Simulation summary

[optB88-vdW//rev-vdW-DF2] HI adsorbed on Mo(110) precovered with 8.9 Cl per nm², 1.12 nm² cell (remark: the same calculation in rev-vdW-DF2 missed its lab check on clean surfaces; an adsorbed state may be short-lived; it binds differently on the clean surface): coverage-induced change in adsorption energy from the clean surface (positive if weaker) = 0.63 eV
[r²SCAN] α-quartz SiO2 (space group P3221), interstitial O next to interstitial O, charge -2, atom: O with 1 O at 1.48 Å and 1 Si at 1.76 Å, part of the defect: net Bader charge on O in the ground state = -0.83 e, Δq_Bader(O) relative to the pristine bulk = 0.79 e
[CCSD(T)//ωB97X-D3(BJ)] gas-phase ion-pair formation e⁻ + BH(OEt) → B(OEt)⁺ + H⁻ + e⁻ (remark: not checked against measurements): thermochemical reaction threshold ΔE(0 K) = 10.40 eV
[r2SCAN+rVV10] Br-covered RuAl(110) at a coverage of 8.0 Br atoms/nm², starting from the clean surface, reaction HBr(g) → Br(surface) + 1/2 H2(g), cell area 1.00 nm² (remark: this method missed its lab check; r2SCAN+rVV10's magnetism here may be an artefact): mean reaction energy between zero coverage and this coverage = -1.73 eV